DFT results

## ordered GaP₀.₄Sb₀.₆ in Imm2, #44
DFT (PBEsol) results
cell volume per atom: 24.8 Å3/atom

## In₅AlP₆ in Pm, #6
PET-OMat-S (machine-learned potential) results
cell volume per atom: 25.4 Å3/atom

## Ga₃AlP₂Sb₂ in R3m, #160, substitutional Ge on the Ga site (site 1 of 3), substitution level 1/12
DFT (PBEsol) results
near-Fermi-level density of states (DOS, window half-width ≈ 0.4 eV): 0.115 states/eV per atom

## K₂CdO₂ (010) in Pbcn, #60, thickness t = 12.3 Å
r2SCAN+D3(BJ)-ATM results
ionization potential: 3.57 eV

## CrPd₂Au in P4/mmm, #123, neutral vacancy on the Cr sublattice, 32-atom supercell, referenced to the pure elements
BEEF-vdW results
remark: doubtful: it includes the strain energy of another functional's geometry
formation energy E_f: 0.84 eV

## GaAl₄PAs₄ (100) in Imm2, #44, thickness t = 4.0 Å
DFT (PBEsol) results
surface energy γ: 0.67 J/m2

## Au₂AgZn (110) in P4/mmm, #123, thickness t = 10.4 Å
HSE06 hybrid DFT results
remark: doubtful
vacuum work function: 4.47 eV

## Mg₂FeO₄ in I4₁/amd, #141, neutral interstitial N, 28 atoms per supercell
DFT (PBEsol) results
near-Fermi-level density of states (DOS, window half-width ≈ 0.4 eV): 0.333 states/eV per atom
spin polarization ratio near the Fermi energy: 37.41 %
cell spin magnetic moment: 17.47 μB
largest local spin magnetic moment μ_spin: 3.548 μB

## TiCo₂P₂ in I4/mmm, #139
PBEsol+DMFT results
maximum long-time d-shell magnetic moment in the paramagnetic phase: 0.245 μB
largest equal-time local magnetic moment of any d shell: 1.640 μB
quasiparticle mass renormalization: 1.409

## Hg4STe3 in P-4m2, Ag substituting for Hg (next to 4 Te), 1 in 16
HSE06 hybrid DFT results
largest local spin magnetic moment μ_spin: 0.108 μB

## Hf2ZrTi3N6 in P3m1
r2SCAN meta-GGA results
lattice parameter a: 3.052 Å
c-axis length: 15.87 Å

## Pd₇In₃ (110) in C2/m, #12, thickness t = 7.8 Å
DFT-LDA results
near-Fermi-level density of states (DOS, window half-width ≈ 0.2 eV): 0.445 states/eV per atom

## AuAg₈ in I4/mmm, #139
HSE06 hybrid DFT results
calculated bandgap energy: 0.00 eV

## KRb3Ge2I8 in Amm2
DFT (PBEsol) results
remark: doubtful: it relaxed to a cell whose proportions differ from the given one's by over 8%
formation energy: -1.16 eV atom⁻¹

## IrPt2Ni3Al6 in P4mm, neutral Ni vacancy (next to 8 Al, 1 Ir and 5 Ni), 48-atom cell, from the pure elements
r2SCAN meta-GGA results
formation energy E_f: 1.04 eV

## Na₃Sr₃Sb₂Bi, film, in (101̄0) orientation,, film thickness ~14 Å, plane indexed on the ordered lattice, Ba replacing the outermost Sr atoms
HSE06 hybrid DFT results
calculated minimum direct band gap: 0.885 eV